Simulation summary

compound & space group & system & method & remark & result \\
\hline
tetragonal Ga$_{6}$AgBa & No. 123 & neutral missing barium atom, calculated in a cell of 32 atoms & DFT (PBEsol) & doubtful: the average over energy may be far from the value at the Fermi level itself, and can even change the other way & density of states within about 0.4 eV of the Fermi energy 0.312 states/eV per atom \\
orthorhombic AlSc$_{6}$Mg$_{5}$ & No. 65 & neutral hydrogen interstitial, calculated in a cell of 36 atoms & MS-PBEl & - & density of states within about 0.4 eV of the Fermi energy 0.832 states/eV per atom \\
CrMnFeGa & F-43m & - & DFT (PBEsol) & - & density of states within about 0.4 eV of the Fermi energy 0.988 states/eV per atom \\
YZr3Al8 & P3m1 & - & r2SCAN meta-GGA & - & density of states within about 0.4 eV of the Fermi energy 0.384 states/eV per atom \\
triclinic K$_{2}$N$_{2}$F & No. 2 & silicon on the nitrogen site, site fraction 1/14 & DFT (PBEsol) & - & density of states within about 0.4 eV of the Fermi energy 0.368 states/eV per atom \\
tetragonal Al$_{4}$Mg$_{8}$Ba & No. 139 & - & r2SCAN meta-GGA & - & density of states within about 0.4 eV of the Fermi energy 0.365 states/eV per atom \\
In3Se & R-3m & S substituting for Se, 1 in 7 & PBEsol+D3(BJ) & - & density of states within about 0.4 eV of the Fermi energy 0.397 states/eV per atom \\
cubic NiKCs$_{2}$F$_{6}$ & No. 225 & rubidium on the cesium site, site fraction 1/8 & r2SCAN meta-GGA & - & density of states within about 0.4 eV of the Fermi energy 0.431 states/eV per atom; degree of spin polarisation around E$_{F}$ -50.48 %; net spin magnetisation per cell 12 μ_B; highest spin moment of any atom 2.192 μ_B \\